Calculations on Li on Mg's site next to interstitial H in MgO (Fm-3m) (charge -1, spin 1/2, about C3v symmetry, nucleus: Li with 1 H at 1.69 Å and 3 O at 2.00 Å, part of the defect, 1.69 Å from the atom with the most spin) with HSE06 (remark: this charge is never the stable one) yield a ⁷Li principal hyperfine coupling constant of smallest magnitude of 15.5 MHz, an A(⁷Li) principal value (middle in magnitude) of 15.5 MHz and a ⁷Li A-tensor eigenvalue with the largest absolute value of 27.9 MHz.
Calculations on Li replacing Al complexed with Ti replacing Al in w-AlN (charge 0, spin 1/2, about Cs symmetry, nucleus: Li with 4 N at 1.94 to 2.34 Å, part of the defect, 2.34 Å from the atom with the most spin) with HSE06 yield a ⁷Li principal hyperfine coupling constant of smallest magnitude of -1.72 MHz, an A(⁷Li) principal value (middle in magnitude) of -9.95 MHz and a ⁷Li A-tensor eigenvalue with the largest absolute value of -10.3 MHz.